DFT results

## hydroxylated MgO(111), with 13.1 bridging OH per nm², Mg atom (in C5H5MgO3; bonded to C, and to 3 O of the surface) of the adsorbed product of the step O-Mg(C5H5)* + O3 → O-Mg(C5H5O3)* (earlier: MgCp2 binds at O-H and loses Cp as CpH), coverage 1.09 per nm²
r2SCAN ΔSCF on r2SCAN+rVV10 geometries results
remark: not checked against measurements; the product may have lower forms
chemical shift of the Mg 2p3/2 binding energy relative to Mg bonded to 10 C in gaseous MgCp2: -4.50 eV
initial-state part of the Mg 2p3/2 shift (relative to Mg bonded to 10 C in gaseous MgCp2): -3.68 eV
final-state (screening) part of the Mg 2p3/2 shift (relative to Mg bonded to 10 C in gaseous MgCp2): -0.82 eV